Task: estimate the HSE06 result for a Ti interstitial defect in ordered Ga0.875Al0.125As in F-43m, #216 (chemically ordered alloy).
Answer: nearest-neighbour distance d_NN of Ti (neighbour: Ga), charge +2 2.66 Å and nearest-neighbour distance d_NN of Ti (neighbour: Ga), charge +1 2.62 Å